DFT results

Calculations on silver chromium disulfide (AgCrS2) (No. 160) with DFT (PBEsol) yield a total magnetic moment per atom of 0.75 Bohr magnetons per atom.
With DFT (LDA), we obtain for MnCoPd2 (No. 47) (at the lattice parameters of MnCoNi2) a total magnetic moment per atom of 0.00 Bohr magnetons per atom.